δ-ZnCl2(100), reaction Zn(tfac)2* → Zn vacancy + Zn(tfac)2(g) (tfac = trifluoroacetylacetonate) at a top Zn atom (originally bonded to 4 Cl), 1.82 nm² cell by r2SCAN+rVV10 (remark: not checked against measurements; a state may be metastable) -> energy cost of releasing the etch product from the surface into the gas phase 1.84 eV
amorphous In-Ga oxide (In:Ga = 1:1), O atom (neighbours Ga at 1.90 Å (which has 4 O), Ga at 1.97 Å (3 O), In at 2.13 Å (5 O), In at 2.24 Å (4 O); 3.14 Å from the defect) at an O vacancy holding one H (charge -1; as H on metal; the missing O was bonded to 1 In and 2 Ga; nearest metals Ga at 2.0 Å, Ga at 2.2 Å, In at 2.3 Å, In at 2.8 Å and In at 3.5 Å) by DFT-r2SCAN (remark: not checked against measurements; a learned potential made the glass; metals trap two of the electrons, and in HSE06 such forms are almost never as stable as charge +1; includes a lasting rearrangement of the glass; without the cell's charged background, about 0.2 eV higher per unit of positive charge; with the core hole its sign may differ) -> O 1s BE shift (initial state only) vs. mean O BE of the defect-free film 1.00 eV, initial-state ΔBE(O 1s) vs. the same atom without the defect 0.71 eV
zinc-blende InP (space group F-43m), Os on In's site, in its lowest form at each charge by DFT-HSE06 -> ΔE^f (q = 0, hydrostatic, ΔV/V<sub>0</sub> = -1.5%) -110 meV, ΔE^f (q = 0, hydrostatic, ΔV/V<sub>0</sub> = +1.5%) 106 meV, strain-induced change in formation energy of the defect in charge state 0, most favourable orientation, (001) biaxial strain of -2% -218 meV, strain-induced change in formation energy of the defect in charge state 0, most favourable orientation, (001) biaxial strain of +2% 68 meV, strain-induced shift in formation energy for the lowest-energy defect orientation, uniaxial stress along [110], -1% strain, q = 0 -44 meV, strain-induced shift in formation energy for the lowest-energy defect orientation, uniaxial stress along [110], +1% strain, q = 0 -10 meV
Si<sub>32</sub>P<sub>4</sub>O<sub>74</sub> model of phosphosilicate glass with one phosphorus atom per eight silicon atoms, reaction P-O + HBr → P-Br + H-O of one molecule with one P-O bond, at one 1.56 Å bond picked as typical, with the attacked P bonded to 4 O, and the leaving O to 1 P and 1 Si at an angle of 127° to the bond, with the molecule beside it, before it reacts by r2SCAN+rVV10 (remark: the glass is a bond-switching model) -> atoms-in-molecules (AIM) charge on the P undergoing attack 3.76 e, atoms-in-molecules (AIM) net charge of the leaving oxygen -1.60 e, Bader charge q of the Br from the incoming molecule -0.10 e, AIM charge on the hydrogen atom being transferred 0.13 e
amorphous In-Ga-Zn-O (In:Ga:Zn = 5:1:6), O atom (bonded to 2 In and 2 Zn; 3.25 Å from the defect) at an O vacancy (charge +2; the missing O was bonded to 4 Zn; nearest metals Zn at 2.0 Å, Zn at 2.1 Å, Zn at 2.1 Å, Zn at 2.3 Å and Ga at 3.3 Å) by HSE06 on r2SCAN geometries (remark: such values missed their lab check; a learned potential made the glass) -> oxygen-17 quadrupolar coupling C_Q 1.14 MHz
wurtzite beryllium oxide, substitutional gadolinium impurity at the beryllium site by DD-RSH-CAM (remark: an unsure finite-size correction; the host's gap may be too wide; this method missed its lab check; 4f levels left out) -> charge-state transition level (3-/5-) referenced to the VBM 10.98 eV, charge-state transition level (3-/5-) under the CBM 0.69 eV
4H-SiC (space group P63mc), B on C's site next to vanadium (V, which isn't a vacancy) on Si's site, in its lowest form at each charge by DFT-HSE06 (remark: the pair may not be bound; not checked against measurements) -> E<sub>f</sub>(strained) − E<sub>f</sub>(unstrained) for q = -2 at E<sub>F</sub> = E<sub>VBM</sub>, hydrostatic ΔV/V<sub>0</sub> = -1.5% 238 meV, E<sub>f</sub>(strained) − E<sub>f</sub>(unstrained) for q = -2 at E<sub>F</sub> = E<sub>VBM</sub>, hydrostatic ΔV/V<sub>0</sub> = +1.5% -236 meV, strain-induced shift in formation energy under -2% in-plane biaxial strain on (001), q = -2, E<sub>F</sub> = E<sub>VBM</sub> 586 meV, strain-induced shift in formation energy under +2% in-plane biaxial strain on (001), q = -2, E<sub>F</sub> = E<sub>VBM</sub> -936 meV, formation enthalpy change of the defect in charge state -2 with uniaxial loading along [100] to -1% strain, preferred orientation, Fermi energy at the valence-band edge 10 meV, formation enthalpy change of the defect in charge state -2 with uniaxial loading along [100] to +1% strain, preferred orientation, Fermi energy at the valence-band edge -225 meV
theta-Al2O3 (space group C2/m), Mg on Al's site next to a vacancy of Al, charge -1, spin 3/2, on the Al site with 4 O at a mean 1.77 Å and the Al site with 6 O at a mean 1.93 Å, about Cs symmetry, nucleus: O with 3 Al at 1.89 to 1.91 Å and 1 O at 2.17 Å, 5.57 Å from the atom with the most spin by r2SCAN on HSE06 geometries (remark: the ground state is unsure; in a test radical the isotropic part was over 25% off the all-electron value) -> ¹⁷O isotropic hyperfine coupling constant -20.8 MHz, ¹⁷O dipolar hyperfine coupling T (A∥ = a<sub>iso</sub> + 2T) -28.3 MHz